Within r2SCAN+rVV10, Y3GaS (space group Cmcm, No. 63) is found to have an Y 4d projected DOS at the Fermi level (states/eV per Y atom) of 0.75, a Ga 4s projected DOS at the Fermi level (states/eV per Ga atom) of 0.022, a Ga 4p projected DOS at the Fermi level (states/eV per Ga atom) of 0.28 and a S 3p projected DOS at the Fermi level (states/eV per S atom) of 0.029.

Within r2SCAN, La2Au4SnSb (space group P-3m1, No. 164) is found to have an imaginary part of the interband dielectric function at 0.5 eV of 72, an imaginary part of the interband dielectric function at 0.75 eV of 53, an imaginary part of the interband dielectric function at 1 eV of 30, an imaginary part of the interband dielectric function at 1.25 eV of 21, an imaginary part of the interband dielectric function at 1.5 eV of 19 and an imaginary part of the interband dielectric function at 2 eV of 17.